[harmonic transition-state theory on optB88-vdW//rev-vdW-DF2] elementary step SiCl2OCH3* + * → SiClOCH3* + Cl* on NbSi2(10-12) with Si termination (remark: the same calculation in rev-vdW-DF2 missed its lab check on barriers; the surface itself rearranges): log10 of the forward rate constant in s⁻¹ at 200 °C = 7.7, log10 of the forward rate constant in s⁻¹ at 300 °C = 8.4, log10 of the forward rate constant in s⁻¹ at 400 °C = 8.9, log10 of the reverse rate constant in s⁻¹ at 300 °C, per site at unit coverages = 8.0
[r²SCAN + transition-state theory with r²SCAN vibrations] Al3Y (P63/mmc), stoichiometric crystal (remark: this method missed its lab check on diffusion in compounds; a lower path may exist): Arrhenius activation energy of the basal-plane mass-transport diffusion coefficient of complete formula units (not a tracer coefficient) at 300 °C = 5.52 eV, lg(D⊥c/(cm²/s)) for net, non-tracer transport of complete formula units, T = 100 °C = -71.6, lg(D⊥c/(cm²/s)) for net, non-tracer transport of complete formula units, T = 300 °C = -45.6, lg(D⊥c/(cm²/s)) for net, non-tracer transport of complete formula units, T = 400 °C = -38.4, D0 for net transport of whole formula units (not tracer), ⟂ c = 700 cm²/s, diffusional activation volume, net transport of stoichiometric formula units rather than tracer, in-plane (basal) = 1.61 atomic volumes
[one-shot HSE06 on r²SCAN+rVV10 orbitals and geometries] isolated slab of 4 cation layers cleaved from bulk α-Al2O3 (corundum, R-3c) along the (0001) plane, indices in the a, b, c = 4.8, 4.8, 13.0 Å setting, adsorbate-free (remark: not checked against measurements): γ_surf (mean of both faces) = 1.75 J/m^2, energy relative to the bulk α (corundum, R-3c) phase = 533.2 meV per cation
[PBEsol (partly with r²SCAN force constants) + T-matrix and Boltzmann transport] monoclinic HfO2, lanthanum dopant on a hafnium site (LaHf), charge -1, defect conc. 1E20 cm-3, w/o free-carrier scattering (remark: the same calculation in r2SCAN missed its lab check on dopants that give free carriers; the defect's scattering is probably a little low; the host's anharmonic force constants fit less well than usual): average inverse relaxation time for phonon-defect scattering at 1.5 THz = 4.4 ns⁻¹, average inverse relaxation time for phonon-defect scattering at 2 THz = 17 ns⁻¹, average inverse relaxation time for phonon-defect scattering at 3 THz = 45 ns⁻¹, average inverse relaxation time for phonon-defect scattering at 4 THz = 56 ns⁻¹, average inverse relaxation time for phonon-defect scattering at 6 THz = 67 ns⁻¹, average inverse relaxation time for phonon-defect scattering at 8 THz = 100 ns⁻¹
[rev-vdW-DF2] the reaction Ru(CH3C(CH2)CC(CH2)CH3)(EtCp)* → Ru(EtCp)* + CH3C(CH2)CC(CH2)CH3* on Ru(10-11) (remark: this method puts whole depositions too far uphill): surface reaction energy ΔE, each adsorbate in its own cell = -0.75 eV
[PBEsol on HSE06 geometries] diamond cubic Si (Fd-3m, #227), substitutional platinum (PtSi), charge -1, spin 1/2, about C1 symmetry, nucleus: Si with 4 Si at 2.35 to 2.38 Å, 3.76 Å from the atom with the most spin (remark: not the lowest state that a search found; the ground state is unsure; rough, as it's sensitive to the k-mesh; the isotropic part lacks core polarization): ²⁹Si isotropic hyperfine coupling constant = -13.6 MHz, anisotropic ²⁹Si hyperfine constant b (A∥ = a + 2b) = -2.23 MHz
[r²SCAN ΔSCF] HfSiO4 (I41/amd, #141), silicon antisite on the hafnium site (SiHf), charge -2, atom: O with 1 Si at 1.59 Å and 1 Hf at 2.06 Å, 2.6 Å from the defect (remark: such values missed their lab check): O 1s BE shift vs. pristine crystal = -1.87 eV, initial-state O 1s binding-energy shift with respect to the pristine crystal = -1.80 eV, core-hole screening component of the oxygen 1s XPS chemical shift vs. the defect-free crystal = -0.07 eV
[PBEsol ΔSCF on r²SCAN+rVV10 geometries] adsorbate-free Mo (110) facet, Ta atom (in Cl4Ta; bonded to 4 Cl, and to 4 Mo of the surface) of the adsorbed product of the step TaCl5 → TaCl4* + Cl*, surface coverage 0.89 nm⁻² (remark: its lab check passed, but had no case like this; its calibration, in a metal, may not carry over; the product may have lower forms; less sure for a transition metal in a compound): Ta 4f7/2 binding energy (referenced to the Fermi level, calibrated to one measured line) = 23.12 eV
[B3LYP-D4/C-PCM] third intermediate in the aqueous oxidation of the In-P bond of In(OH)2(H2O)-PH2 (a cluster model of InP) by H2O2 with H3O⁺, 3 further explicit waters, etchant at 1 mol/L, its parts already together, multistep oxidation; at this point: with the bond whole and a new group other than water on the metal after the oxidant has split: internuclear distance of the scissile In–P bond to the leaving group = 2.632 Å
[RPBE ΔSCF on r²SCAN+rVV10 geometries] clean RuAl(110) surface, C atom (in C2H5; bonded to 3 H and C, and to Ru of the surface) of reacted ZnEt2 (split into C2H5Zn (on Ru) and C2H5 (on Ru)), surface coverage 1.00 nm⁻² (remark: not checked against measurements; other products may be lower): C 1s core-level shift vs. C bonded to 3 H and C in gaseous DEZ (adsorbate-free surface work function added) = -0.64 eV
[r²SCAN+rVV10] an N dangling bond (backed by two Si and one Ga) near the interface of Si3N4 on the polar faces of GaN, 1.3 Å into the amorphous Si3N4 from interface 1, the Ga face, (0001), of GaN against Si3N4, total charge 0, reaction: N-H + H′2 → N-H′ + HH′ (remark: one path at one site in one model; an end point may not be fully relaxed; not checked against measurements): initial-state energy relative to the isolated neutral passivated site and gas-phase H2 = 1.09 eV
[LAK on r²SCAN geometries] a-In–Ga–Zn–O with cation ratio In:Ga:Zn = 1:1:2, Ga atom (bonded to 5 O; 3.63 Å from the defect) at interstitial H (charge -1; as a hydroxyl; nearest metals Zn at 2.5 Å, In at 2.6 Å, Zn at 2.6 Å, Zn at 2.9 Å and Zn at 3.0 Å) (remark: such values missed their lab check; a learned potential made the glass; it may ionize in a larger cell; metals trap two of the electrons, and in HSE06 such forms are almost never as stable as charge +1; includes a lasting rearrangement of the glass): ⁷¹Ga quadrupole coupling constant (C_Q) = 17.2 MHz
[HSE06-D3(BJ)//r²SCAN+rVV10] amorphous MoO3 with 4.1 OH per nm² (a model of molybdenum's native oxide), tetrakis(tert-butoxo)hafnium adsorbed, 1.46 nm² cell (remark: not checked against measurements; one patch of a glass that a learned potential made): adsorption energy for molecular (undissociated) adsorption, negative if favourable = -1.04 eV
[RPBE//r²SCAN+rVV10] amorphous HfF4 model, reaction Hf* + F* + Zn(C2H5)2(g) → Hf(C2H5)* + ZnF(C2H5)(g) at a top Hf atom (originally bonded to 6 F), periodic surface cell, 1.39 nm² in area (remark: not checked against measurements; one site of one small amorphous model): reaction energy of ligand uptake = 1.08 eV
[r²SCAN] tetragonal (P42/nmc) Hf0.5Zr0.5O2 with Ga on 6.25% of the cation sites and compensating vacancies on 1.56% of the O sites, clamped to the polar phase's (111) plane at -2% biaxial strain, in its own lowest orientation, one quasi-random Hf15Zr15Ga2O63 cell (remark: the same calculation in r2SCAN+rVV10 missed its lab check; the tetragonal cell is distorted, and is tetragonal only on average; the cell is held, and may deform if free): mean static relative permittivity at constant strain = 29.4, clamped static out-of-plane κ for a fourfold axis about 55° to the film normal = 24.0, minimum principal value of the static relative permittivity tensor at fixed strain = 18.0, intermediate principal low-frequency dielectric constant at constant strain, ionic plus electronic = 26.3, largest principal static relative permittivity ε^S = 44.0
[HSE06 on r²SCAN+rVV10 geometries] layered hexagonal AlN alloyed with Zn and Si (8.33% and 8.33% of the cation sublattice, respectively), flat layers imposed, on a wurtzite-phase (0001) template at -1% epitaxial strain, single quasirandom Al40Zn4Si4N48 supercell (remark: this method missed its lab check): calculated VBM–CBM gap (counting any defect levels) = 4.50 eV